bare Ru(0001), reaction Ru(EtCp)2 → C14H17Ru* + H* (by C-H scission; Ru(EtCp)2 = bis(ethylcyclopentadienyl)ruthenium) at a full inhibitor layer of (diethylamino)trimethylsilane (bound by SiMe3(NEt2) → SiC7H18N* + ½ H2; 1.9 per nm²), less one molecule per cell,, 1.57 nm² cell by optB88-vdW//r2SCAN+rVV10 (remark: not checked against measurements; an unconfirmed saddle; the inhibitors move aside, over an unknown barrier) -> transition-state energy relative to the separated reactants -1.35 eV, activation energy from the adsorbed state 0.98 eV, shift of the transition-state energy by the inhibitor, inhibited less uninhibited surface, each at its best site 0.33 eV
clean (110) surface of tungsten, reaction HfCp2Cl2 → Hf(C5H5)2Cl* + Cl* (HfCp2Cl2 = dichlorobis(cyclopentadienyl)hafnium) at a full inhibitor layer of butanethiol (bound by BuSH → C4H9S* + ½ H2; 6.1 per nm²), less one molecule per cell,, 1.48 nm² surface unit cell by rev-vdW-DF2//r2SCAN+rVV10 (remark: not checked against measurements; from a constrained structure, not a true saddle; its electronic state is in doubt; the reference layer relaxed to a lower form) -> transition-state energy relative to the separated reactants 1.09 eV, activation energy from the adsorbed state 1.65 eV
amorphous Si₃N₄ with surface densities of 4.3 NH₂ and 4.3 NH per nm², reaction C11H19O2* + H2O → Hthd + OH* at a full inhibitor layer of 2,2,6,6-tetramethyl-3,5-heptanedione (enol) (bound by Hthd + NH2* → C11H19O2* + NH3; 1.7 per nm²), 1.16 nm² surface unit cell by ωB97M-V//r2SCAN+rVV10 (remark: r2SCAN+rVV10 missed its lab check on layers' densities and losses; its edge-sharing tetrahedra may be unusually reactive; one patch of a glass that a learned potential made; the slab has a lower form) -> transition-state energy relative to the separated reactants 0.85 eV, ΔE_rxn (separated reactants → separated products) 0.35 eV
a-HfO₂ (6.7 OH/nm²), reaction O-H* + MoCl5 → O-MoCl4* + HCl at a full inhibitor layer of bis(dimethylamino)dimethylsilane (bound by SiMe2(NMe2)2 + H* → SiC4H12N* + C2H7N; 1.7 per nm²), less one molecule per cell,, 1.19 nm² surface unit cell by HSE06-D3(BJ)//r2SCAN+rVV10 (remark: not checked against measurements; an unconfirmed saddle; one patch of a glass that a learned potential made) -> transition-state energy relative to the separated reactants -1.82 eV, shift of the transition-state energy by the inhibitor, inhibited less uninhibited surface, each at its best site 0.54 eV